r²SCAN run on Lu₆S₃Se₂ [C2/m] finished: volumetric mass density = 9.03 g/cc, energy relative to competing phases = 32 meV per atom, cohesive energy per atom = 5.36 eV per atom, DOS at EF = 0.38 per eV per atom
r²SCAN run on double perovskite La₂LiO₆Ta finished: volumetric mass density = 7.21 g/cc, energy relative to competing phases = 3 meV per atom, cohesive energy per atom = 6.84 eV per atom
r²SCAN run on Tm7Ta8AuC16 [P-1] finished: volumetric mass density = 12.35 g/cc, energy relative to competing phases = 169 meV per atom, DOS at EF = 0.21 per eV per atom
PBEsol run on CaB6 [Pm-3m] finished: volumetric mass density = 2.48 g/cc, energy relative to competing phases = -105 meV per atom, DOS at EF = 0.03 per eV per atom [experimental value: density = 2.43 g/cm³ (288 K)]
r²SCAN run on Cu₂MnTe₃ [Pmmn] finished: volumetric mass density = 6.12 g/cc, energy relative to competing phases = 28 meV per atom, cohesive energy per atom = 3.21 eV per atom, DOS at EF = 0.38 per eV per atom
r²SCAN run on Li₄O₇P₂ [P-1] finished: volumetric mass density = 2.37 g/cc, energy relative to competing phases = -4 meV per atom, cohesive energy per atom = 5.08 eV per atom
optB86b-vdW run on Se₇Y₄ [P-4b2] finished: volumetric mass density = 5.75 g/cc, energy relative to competing phases = 10 meV per atom, DOS at EF = 0.10 per eV per atom
r²SCAN run on OSc₃V [P4/mmm] finished: volumetric mass density = 3.81 g/cc, energy relative to competing phases = 66 meV per atom, cohesive energy per atom = 5.14 eV per atom, DOS at EF = 0.50 per eV per atom